First-principles data

| Crystal | System | Method | Remark | Result |
|---|---|---|---|---|
| solid Fe(tBu-amd)2 | molecular crystal, space group Aea2, 2 formula units per primitive cell | PBE0-D4//rev-vdW-DF2 | the same calculation in rev-vdW-DF2 missed its lab check on differences between like compounds; melting and decomposition are ignored; this method overstates metal-organics' vapor pressures, on average over tenfold; a very soft mode may overstate the entropy and pressure | log10 of the 25 °C saturation vapor pressure in Pa 2.0; log10 of the 50 °C saturation vapor pressure in Pa 3.4; log10 of the 100 °C saturation vapor pressure in Pa 5.6; log10 of the 150 °C saturation vapor pressure in Pa 7.3; equilibrium sublimation temperature at p = 1 Torr 301 K |
| solid Zr(C13H14)Br2 (C13H14 has SMILES CC(C)(c1ccc[cH-]1)c1ccc[cH-]1) | crystalline molecular solid, P21/m symmetry, primitive-cell Z = 2 | r²SCAN-D4//rev-vdW-DF2 | the same calculation in rev-vdW-DF2 missed its lab check on differences between like compounds; melting and decomposition are ignored; this method overstates metal-organics' vapor pressures, on average over tenfold | log10 of the 25 °C saturation vapor pressure in Pa -2.6; log10 of the 150 °C saturation vapor pressure in Pa 2.7; log10 of the 200 °C saturation vapor pressure in Pa 4.0; log10 of the 250 °C saturation vapor pressure in Pa 5.1; equilibrium sublimation temperature at p = 1 Torr 405 K |
| solid Al2(dmae)2(Me)4 | molecular crystal, space group Pccn, 4 formula units per primitive cell, hypothetical packing copied from the In analogue | r²SCAN-D4//rev-vdW-DF2 | the same calculation in rev-vdW-DF2 missed its lab check on differences between like compounds; melting and decomposition are ignored; this method overstates metal-organics' vapor pressures, on average over tenfold | log10 of the 25 °C saturation vapor pressure in Pa -1.4; log10 of the 75 °C saturation vapor pressure in Pa 1.3; log10 of the 125 °C saturation vapor pressure in Pa 3.3; log10 of the 175 °C saturation vapor pressure in Pa 4.8; equilibrium sublimation temperature at p = 1 Torr 367 K |
| solid Ga(py)I3 | molecular crystal, space group P-1, 2 formula units per primitive cell | PBE0-D4//rev-vdW-DF2 | the same calculation in rev-vdW-DF2 missed its lab check on differences between like compounds; melting and decomposition are ignored; this method overstates metal-organics' vapor pressures, on average over tenfold; a very soft mode may overstate the entropy and pressure | log10 of the 25 °C saturation vapor pressure in Pa -6.8; log10 of the 125 °C saturation vapor pressure in Pa -1.1; log10 of the 175 °C saturation vapor pressure in Pa 0.7; log10 of the 225 °C saturation vapor pressure in Pa 2.2; equilibrium sublimation temperature at p = 1 Torr 496 K |
| solid W2(O2CCF3)4 | molecules joined by long bonds, space group P-1, 1 formula unit per primitive cell, hypothetical packing copied from the Mo analogue | r²SCAN-D4//rev-vdW-DF2 | the same calculation in rev-vdW-DF2 missed its lab check on differences between like compounds; melting and decomposition are ignored; this method overstates metal-organics' vapor pressures, on average over tenfold; a very soft mode may overstate the entropy and pressure | log10 of the 25 °C saturation vapor pressure in Pa -5.3; log10 of the 50 °C saturation vapor pressure in Pa -3.5; log10 of the 100 °C saturation vapor pressure in Pa -0.5; log10 of the 150 °C saturation vapor pressure in Pa 1.8; equilibrium sublimation temperature at p = 1 Torr 431 K |
| solid Al(C5H7O3)3 (C5H7O3 has SMILES COC(=O)C=C(C)[O-]) | crystalline molecular solid, P-1 symmetry, primitive-cell Z = 2 | PBE0-D4//rev-vdW-DF2 | the same calculation in rev-vdW-DF2 missed its lab check on differences between like compounds; melting and decomposition are ignored; this method overstates metal-organics' vapor pressures, on average over tenfold; a very soft mode may overstate the entropy and pressure | log10 of the 25 °C saturation vapor pressure in Pa -1.1; log10 of the 75 °C saturation vapor pressure in Pa 2.0; log10 of the 125 °C saturation vapor pressure in Pa 4.3; log10 of the 175 °C saturation vapor pressure in Pa 6.1; equilibrium sublimation temperature at p = 1 Torr 350 K |
| solid C3H6Cl6Ge3 (SMILES [Cl][Ge]1([Cl])[CH2][Ge]([Cl])([Cl])[CH2][Ge]([Cl])([Cl])[CH2]1) | molecular solid, space group: P-1, formula units per primitive cell: 2, packing: hypothetical, from the Si analog | r²SCAN+rVV10//rev-vdW-DF2 | the same calculation in rev-vdW-DF2 missed its lab check on differences between like compounds; melting and decomposition are ignored | log10 of the 25 °C saturation vapor pressure in Pa -3.3; log10 of the 75 °C saturation vapor pressure in Pa -0.5; log10 of the 125 °C saturation vapor pressure in Pa 1.6; log10 of the 175 °C saturation vapor pressure in Pa 3.2; equilibrium sublimation temperature at p = 1 Torr 413 K |
| solid Al2(C6H12NO)2(Me)4 (C6H12NO has SMILES CC([O-])=NC(C)(C)C) | molecular crystal, space group C2 | rev-vdW-DF2 | this method missed its lab check on differences between like compounds; melting and decomposition are ignored; this method overstates metal-organics' vapor pressures, on average over tenfold; this functional's sublimation energies depend on the pseudopotentials | log10 of the 25 °C saturation vapor pressure in Pa -0.3; log10 of the 75 °C saturation vapor pressure in Pa 2.1; log10 of the 125 °C saturation vapor pressure in Pa 3.9; equilibrium sublimation temperature at p = 1 Torr 349 K |
| solid Ga2(C12H18N2O2)(Me)4 (C12H18N2O2 has SMILES CC([O-])=CC(C)=NCCN=C(C)C=C(C)[O-]) | molecular crystal, space group P-1, 1 formula unit per primitive cell, hypothetical packing copied from the Al analogue | rev-vdW-DF2 | this method missed its lab check on differences between like compounds; melting and decomposition are ignored; this method overstates metal-organics' vapor pressures, on average over tenfold; this functional's sublimation energies depend on the pseudopotentials | log10 of the 25 °C saturation vapor pressure in Pa -6.6; log10 of the 125 °C saturation vapor pressure in Pa -0.2; log10 of the 175 °C saturation vapor pressure in Pa 1.9; log10 of the 225 °C saturation vapor pressure in Pa 3.6; equilibrium sublimation temperature at p = 1 Torr 454 K |
| bulk crystalline rhodium acetylacetonate [Rh(acac)3] | molecular solid, space group: P21/c, formula units per primitive cell: 4, packing: hypothetical, from the Cr analog | rev-vdW-DF2 | this method missed its lab check on differences between like compounds; melting and decomposition are ignored; this method overstates metal-organics' vapor pressures, on average over tenfold; this functional's sublimation energies depend on the pseudopotentials | log10 of the 25 °C saturation vapor pressure in Pa -5.4; log10 of the 100 °C saturation vapor pressure in Pa -0.5; log10 of the 150 °C saturation vapor pressure in Pa 1.8; log10 of the 200 °C saturation vapor pressure in Pa 3.5; equilibrium sublimation temperature at p = 1 Torr 432 K |
| solid W(C5H12N2S)(CO)5 (C5H12N2S has SMILES CN(C)C(=S)N(C)C) | crystalline molecular solid, P21/c symmetry, primitive-cell Z = 4 | PBE0-D4//rev-vdW-DF2 | the same calculation in rev-vdW-DF2 missed its lab check on differences between like compounds; melting and decomposition are ignored; this method overstates metal-organics' vapor pressures, on average over tenfold | log10 of the 25 °C saturation vapor pressure in Pa -2.6; log10 of the 100 °C saturation vapor pressure in Pa 1.6; log10 of the 150 °C saturation vapor pressure in Pa 3.6; log10 of the 200 °C saturation vapor pressure in Pa 5.1; equilibrium sublimation temperature at p = 1 Torr 385 K |
| solid form of Ga(C4H10O)Cl3 containing the C4H10O moiety (SMILES CCOCC) | molecular solid, space group: P21/c, formula units per primitive cell: 4, packing: hypothetical, from the Al analog | rev-vdW-DF2 | this method missed its lab check on differences between like compounds; melting and decomposition are ignored; this method overstates metal-organics' vapor pressures, on average over tenfold; this functional's sublimation energies depend on the pseudopotentials | log10 of the 25 °C saturation vapor pressure in Pa 0.2; log10 of the 75 °C saturation vapor pressure in Pa 2.4; log10 of the 125 °C saturation vapor pressure in Pa 4.0; equilibrium sublimation temperature at p = 1 Torr 341 K |
| W(C6H6)2 as a crystalline solid | molecular crystal, space group Pa-3, 4 formula units per primitive cell, hypothetical packing copied from the Cr analogue | r²SCAN-D4//rev-vdW-DF2 | the same calculation in rev-vdW-DF2 missed its lab check on differences between like compounds; melting and decomposition are ignored; this method overstates metal-organics' vapor pressures, on average over tenfold; the crystal wasn't fully relaxed | log10 of the 25 °C saturation vapor pressure in Pa -1.2; log10 of the 100 °C saturation vapor pressure in Pa 1.9; log10 of the 150 °C saturation vapor pressure in Pa 3.3; log10 of the 200 °C saturation vapor pressure in Pa 4.4; equilibrium sublimation temperature at p = 1 Torr 382 K |
| solid Al2(C6H11O)2Cl4 (C6H11O has SMILES [O-]C1CCCCC1) | molecular crystal, space group P-1, 1 formula unit per primitive cell | r²SCAN+rVV10//rev-vdW-DF2 | the same calculation in rev-vdW-DF2 missed its lab check on differences between like compounds; melting and decomposition are ignored | log10 of the 25 °C saturation vapor pressure in Pa -6.8; log10 of the 150 °C saturation vapor pressure in Pa 0.5; log10 of the 200 °C saturation vapor pressure in Pa 2.3; log10 of the 250 °C saturation vapor pressure in Pa 3.7; equilibrium sublimation temperature at p = 1 Torr 468 K |
| Mn(C5H5)(CO)3 as a crystalline solid | crystalline molecular solid, P21/c symmetry, primitive-cell Z = 4 | r²SCAN+rVV10//rev-vdW-DF2 | the same calculation in rev-vdW-DF2 missed its lab check on differences between like compounds; melting and decomposition are ignored; a very soft mode may overstate the entropy and pressure | log10 of the 0 °C saturation vapor pressure in Pa -1.0; log10 of the 25 °C saturation vapor pressure in Pa 0.3; log10 of the 50 °C saturation vapor pressure in Pa 1.4; log10 of the 100 °C saturation vapor pressure in Pa 3.2; equilibrium sublimation temperature at p = 1 Torr 341 K |
| solid Ga2(C8H18As)2(Et)4 (C8H18As has SMILES CC(C)(C)[As-]C(C)(C)C) | molecular crystal, space group P2/c, 2 formula units per primitive cell, hypothetical packing copied from the In analogue | r²SCAN-D4//rev-vdW-DF2 | the same calculation in rev-vdW-DF2 missed its lab check on differences between like compounds; melting and decomposition are ignored; this method overstates metal-organics' vapor pressures, on average over tenfold | log10 of the 25 °C saturation vapor pressure in Pa -4.9; log10 of the 150 °C saturation vapor pressure in Pa 1.9; log10 of the 200 °C saturation vapor pressure in Pa 3.6; log10 of the 250 °C saturation vapor pressure in Pa 5.0; equilibrium sublimation temperature at p = 1 Torr 429 K |
| solid Gd(iPr-guan)3 | crystalline molecular solid, P-1 symmetry, primitive-cell Z = 2 | PBE0-D4//rev-vdW-DF2 | the same calculation in rev-vdW-DF2 missed its lab check on differences between like compounds; melting and decomposition are ignored; this method overstates metal-organics' vapor pressures, on average over tenfold | log10 of the 25 °C saturation vapor pressure in Pa -1.8; log10 of the 150 °C saturation vapor pressure in Pa 4.2; log10 of the 200 °C saturation vapor pressure in Pa 5.7; log10 of the 250 °C saturation vapor pressure in Pa 6.9; equilibrium sublimation temperature at p = 1 Torr 369 K |
| solid W(C2H4)2(CO)4 | molecular crystal, space group Aea2, 2 formula units per primitive cell | PBE0-D4//rev-vdW-DF2 | the same calculation in rev-vdW-DF2 missed its lab check on differences between like compounds; melting and decomposition are ignored; this method overstates metal-organics' vapor pressures, on average over tenfold | log10 of the -25 °C saturation vapor pressure in Pa 0.7; log10 of the 25 °C saturation vapor pressure in Pa 3.2; log10 of the 75 °C saturation vapor pressure in Pa 4.9; equilibrium sublimation temperature at p = 1 Torr 274 K |
| solid Ti2(C6H18N4Si)2(NMe2)4 (C6H18N4Si has SMILES CN(C)[Si]([N-2])(N(C)C)N(C)C) | molecular crystal, space group P-1, Z = 1 in the primitive cell | PBE0-D4//rev-vdW-DF2 | the same calculation in rev-vdW-DF2 missed its lab check on differences between like compounds; melting and decomposition are ignored; this method overstates metal-organics' vapor pressures, on average over tenfold | log10 of the 25 °C saturation vapor pressure in Pa -1.8; log10 of the 150 °C saturation vapor pressure in Pa 4.6; log10 of the 200 °C saturation vapor pressure in Pa 6.2; log10 of the 250 °C saturation vapor pressure in Pa 7.5; equilibrium sublimation temperature at p = 1 Torr 365 K |
| solid Zr2(C8H13O3)2(OiPr)6 (C8H13O3 has SMILES CC([O-])=CC(=O)OC(C)(C)C) | crystalline molecular solid, P-1 symmetry, primitive-cell Z = 2 | PBE0-D4//rev-vdW-DF2 | the same calculation in rev-vdW-DF2 missed its lab check on differences between like compounds; melting and decomposition are ignored; this method overstates metal-organics' vapor pressures, on average over tenfold; a very soft mode may overstate the entropy and pressure | log10 of the 25 °C saturation vapor pressure in Pa -3.0; log10 of the 125 °C saturation vapor pressure in Pa 3.4; log10 of the 175 °C saturation vapor pressure in Pa 5.6; log10 of the 225 °C saturation vapor pressure in Pa 7.3; equilibrium sublimation temperature at p = 1 Torr 373 K |
| solid C12H28O4Si (SMILES CC(C)O[Si](OC(C)C)(OC(C)C)OC(C)C) | crystalline molecular solid, I41/a symmetry, primitive-cell Z = 2 | r²SCAN+rVV10//rev-vdW-DF2 | the same calculation in rev-vdW-DF2 missed its lab check on differences between like compounds; melting and decomposition are ignored | log10 of the 0 °C saturation vapor pressure in Pa -1.2; log10 of the 25 °C saturation vapor pressure in Pa 0.5; log10 of the 50 °C saturation vapor pressure in Pa 1.9; log10 of the 100 °C saturation vapor pressure in Pa 4.2; equilibrium sublimation temperature at p = 1 Torr 327 K |
| Ta2I10 as a crystalline solid | molecular solid of P-1 symmetry, primitive cell containing 1 formula unit, packing assumed from the corresponding niobium compound | PBE0-D4//rev-vdW-DF2 | the same calculation in rev-vdW-DF2 missed its lab check on differences between like compounds; melting and decomposition are ignored; the crystal's vibrations may need more k-points | log10 of the 25 °C saturation vapor pressure in Pa -9.1; log10 of the 225 °C saturation vapor pressure in Pa 0.6; log10 of the 275 °C saturation vapor pressure in Pa 1.9; log10 of the 325 °C saturation vapor pressure in Pa 3.0; equilibrium sublimation temperature at p = 1 Torr 556 K |
| solid C8H18Cl4Si2 (SMILES CC(C)(C)[Si](Cl)(Cl)[Si](Cl)(Cl)C(C)(C)C) | molecular crystal, space group P-1, 1 formula unit per primitive cell | r²SCAN-D4//rev-vdW-DF2 | the same calculation in rev-vdW-DF2 missed its lab check on differences between like compounds; melting and decomposition are ignored | log10 of the 25 °C saturation vapor pressure in Pa 2.0; log10 of the 50 °C saturation vapor pressure in Pa 3.1; log10 of the 100 °C saturation vapor pressure in Pa 4.8; log10 of the 150 °C saturation vapor pressure in Pa 6.1; equilibrium sublimation temperature at p = 1 Torr 300 K |
| solid Ti2(OiPr)4Cl4 | molecular crystal, space group P21/c, 2 formula units per primitive cell | r²SCAN+rVV10//rev-vdW-DF2 | the same calculation in rev-vdW-DF2 missed its lab check on differences between like compounds; melting and decomposition are ignored; a very soft mode may overstate the entropy and pressure | log10 of the -25 °C saturation vapor pressure in Pa -4.4; log10 of the 25 °C saturation vapor pressure in Pa -0.4; log10 of the 75 °C saturation vapor pressure in Pa 2.5; equilibrium sublimation temperature at p = 1 Torr 341 K |